{"formula": "polar orthorhombic HfO2", "sg": "Pca21", "case": "V_Hf center, charge -1, spin 1/2, about C1 symmetry, nucleus: Hf with 7 O at 2.05 to 2.31 Å, 4.16 Å from the atom with the most spin", "xc": "r2SCAN on HSE06 geometries", "remark": "the state is in doubt; the electron may be partly the host's own; the isotropic part lacks core polarization", "¹⁷⁷Hf Fermi contact hyperfine interaction [MHz]": 1.30, "axial hyperfine constant b of hafnium-177 with A∥ = a + 2b [MHz]": 0.26}